Calculated properties

r2SCAN+rVV10 gives AgMn2Se3 (Cc, No. 9) a ρ_calc of 5.08 g/cm³, a ΔE vs. competing phases of 83 meV per atom, an atomization energy per atom of 3.62 eV atom⁻¹ and a Fermi-level density of states of 0.35 per eV per atom.